{"formula": "ordered Sc0.125Al0.875N", "sg": "Cm", "case": "Ru substitutional on Al (RuAl), ordered alloy, Wyckoff position 2a, coordinated by 4 N at an average distance of 1.91 Å, chemical potentials referenced to the elemental phases", "xc": "rev-vdW-DF2 with HSE06 band edges", "remark": "not checked against measurements", "formation energy with the Fermi level at midgap [eV]": 6.10, "defect charge state q (EF at midgap) [e]": 1}